r2SCAN run on intermetallic MgAu4Zn2 [I4/mmm] finished: V/N = 17.6 Å³/atom
r²SCAN+U run on AgPuO(PO4) [C2/c] finished: local magnetic moment on Pu = 3.51 Bohr magnetons
r2SCAN run on intermetallic Ti2VFe [P4/mmm] finished: Bader volume averaged over Ti sites = 11.0 Å³, Bader volume averaged over V sites = 17.1 Å³, Bader volume averaged over Fe sites = 18.2 Å³
r2SCAN run on Zr3Pd4P4 [Pm] finished: shortest Pd–P distance = 2.39 Å, shortest Zr–P distance = 2.58 Å